Calculated properties

r2SCAN+rVV10 gives In4Se5 (space group C2) a shear modulus of 14 GPa and a Young's modulus of 37 GPa.

r2SCAN+D4 gives orthorhombic cupric telluride a shear modulus of 15 GPa and a Young's modulus of 39 GPa.

r2SCAN+rVV10 predicts that Ba2RuC18H18Cl6 (space group No. 2) has a shear modulus of 30 GPa and a Young's modulus of 74 GPa.

r²SCAN predicts that PdPt4S5 (space group P42/m) has a shear modulus of 33 GPa and a Young's modulus of 91 GPa.

GGA-PBEsol gives AuBe2 (space group No. 139) a shear modulus of 69 GPa and a Young's modulus of 182 GPa.

r²SCAN gives Fe3Pt (space group No. 223) a shear modulus of 90 GPa and a Young's modulus of 234 GPa.

r²SCAN predicts that Na2In2Bi2Sb5As (space group Pm) has a shear modulus of 14 GPa and a Young's modulus of 34 GPa.

r²SCAN gives PbMg2O4 (space group Imma) a shear modulus of 64 GPa and a Young's modulus of 164 GPa.

r²SCAN predicts that zinc molybdenum oxide (space group No. 13) has a shear modulus of 38 GPa and a Young's modulus of 104 GPa.

r²SCAN gives LiBiS2 (space group P3m1) a shear modulus of 16 GPa and a Young's modulus of 43 GPa.

r²SCAN gives AcGaN2 (space group No. 152) a shear modulus of 66 GPa and a Young's modulus of 170 GPa.

r²SCAN gives Hf3N6TaTi2 (space group No. 8) a shear modulus of 159 GPa and a Young's modulus of 399 GPa.

r²SCAN predicts that BaPTe3 (space group No. 14) has a shear modulus of 8 GPa and a Young's modulus of 22 GPa.

r²SCAN predicts that Ge4Ni3 (space group No. 12) has a shear modulus of 54 GPa and a Young's modulus of 144 GPa.

GGA-PBEsol predicts that Co4LuZr (space group No. 216) has a shear modulus of 82 GPa and a Young's modulus of 216 GPa.

r2SCAN+rVV10 predicts that Sm12Ni27Sb20 (space group P-6) has a shear modulus of 41 GPa and a Young's modulus of 109 GPa.

r2SCAN+rVV10 gives praseodymium oxysulphide (space group No. 194) a shear modulus of 55 GPa and a Young's modulus of 142 GPa.

r²SCAN predicts that GeO3Sn (space group No. 148) has a shear modulus of 27 GPa and a Young's modulus of 64 GPa.

r²SCAN predicts that Hf2Ir5Be2In (space group P4/mbm) has a shear modulus of 117 GPa and a Young's modulus of 301 GPa.

r²SCAN gives FeLaSi3 (space group No. 107) a shear modulus of 72 GPa and a Young's modulus of 178 GPa.

r²SCAN predicts that NW7 (space group No. 87) has a shear modulus of 138 GPa and a Young's modulus of 359 GPa.

r2SCAN+rVV10 gives GeSi5 (space group Pmma) a shear modulus of 66 GPa and a Young's modulus of 161 GPa.

r²SCAN gives O11Pb3Si3Sr2 (space group No. 174) a shear modulus of 29 GPa and a Young's modulus of 69 GPa.

r²SCAN predicts that PtTl2 (space group No. 225) has a shear modulus of 19 GPa and a Young's modulus of 51 GPa.

r²SCAN gives AuO (space group No. 60) a shear modulus of 28 GPa and a Young's modulus of 77 GPa.

r2SCAN+rVV10 predicts that Li2S3Si (space group No. 36) has a shear modulus of 19 GPa and a Young's modulus of 49 GPa.

r2SCAN+U predicts that Cu4O8Si3 (space group No. 166) has a shear modulus of 89 GPa and a Young's modulus of 231 GPa.

r²SCAN predicts that CdMgP4Zn2 (space group No. 4) has a shear modulus of 40 GPa and a Young's modulus of 100 GPa.

r²SCAN predicts that Ga5Mo4Zn5 (space group No. 65) has a shear modulus of 76 GPa and a Young's modulus of 191 GPa.

r2SCAN+rVV10 gives Se2Si7 (space group No. 119) a shear modulus of 29 GPa and a Young's modulus of 73 GPa.

r2SCAN+rVV10 gives Sc2Se4Sn (space group No. 166) a shear modulus of 20 GPa and a Young's modulus of 52 GPa.

GGA-PBEsol gives MgN6Zr4 (space group No. 12) a shear modulus of 117 GPa and a Young's modulus of 291 GPa.